First-principles data

With phonons at Γ and the response to a field (r²SCAN+rVV10), we obtain for Sr3LaBi3 [P213] (temperature: 600, carriers: electrons, doping: 19) a static permittivity entered in the AMSET transport calculation of 23.6 and an effective POP energy of 15 meV.

With phonons at Γ and the response to a field (r²SCAN), we obtain for tetragonal CuGaSnTe4 [I-4] (temperature: 600, bands: hse06, carriers: electrons, doping: 19) a static permittivity entered in the AMSET transport calculation of 14.4 and an effective POP energy of 19 meV.